Simulation summary

1. monoclinic PrCuS2(001) deposited on GaSe(0001) [P6_3/mmc]: r2SCAN+rVV10 interface separation energy 0.260 J m-2, shortest interfacial contact distance 3.22 angstrom, interfacial dipole energy 0.129 eV